substitutional bismuth on an tungsten site in a-W64B20N16, mean across local environments, one per site | RPBE on r2SCAN geometries (remark: not checked against measurements; a learned potential made the glass; only 1 site gave a value; sites were chosen for an easy hop of the host's atom) | solute–vacancy binding energy for an adjacent W vacancy (positive = attraction): 1.42 eV
Zr on W's site in amorphous WSi2, mean over sites | RPBE on r2SCAN geometries (remark: not checked against measurements; a learned potential made the glass; only 2 sites gave a value; sites were chosen for an easy hop of the host's atom) | solute–vacancy binding energy for an adjacent W vacancy (positive = attraction): -0.08 eV
substitutional yttrium on an tungsten site in a-W36Si14N50, mean across local environments, one per site | r2SCAN meta-GGA (remark: not checked against measurements; a learned potential made the glass; only 1 site gave a value; sites were chosen for an easy hop of the host's atom) | solute–vacancy binding energy for an adjacent W vacancy (positive = attraction): 1.19 eV | vacancy-assisted diffusion activation energy measured from the W self-diffusion value (difference of migration barriers, less the binding to the vacancy): -0.74 eV
substitutional zinc on an tungsten site in a-W36Si14N50, mean across local environments, one per site | r2SCAN meta-GGA (remark: not checked against measurements; a learned potential made the glass; only 1 site gave a value; sites were chosen for an easy hop of the host's atom) | solute–vacancy binding energy for an adjacent W vacancy (positive = attraction): 0.40 eV